optB86b-vdW run on H6KMg2Rb in P4/mmm, Na-for-K substitution, 1 in 4 (remark: doubtful: it includes the strain energy of another functional's geometry) finished: substitution energy = 0.56 eV
HSE06 run on Na5InS4 in P21/m, Al substituting for In, 1 in 4 (remark: doubtful: it includes the strain energy of another functional's geometry) finished: substitution energy = -1.42 eV
HSE06 run on A-type Y2O3 in P-3m1, Ti substituting for Y, 1 in 18 (remark: doubtful: it includes the strain energy of another functional's geometry) finished: substitution energy = 2.48 eV
r²SCAN run on full-Heusler Co2FeGa, Sb-for-Fe substitution, 1 in 8 (remark: doubtful: it includes the strain energy of another functional's geometry) finished: substitution energy = 1.66 eV